DFT results

1. HfPtNiZn (I-4m2): PET-OMat-S (machine-learned potential) elastic stiffness c44 77.47 GPa, Poisson's ratio (Voigt–Reuss–Hill average) 0.394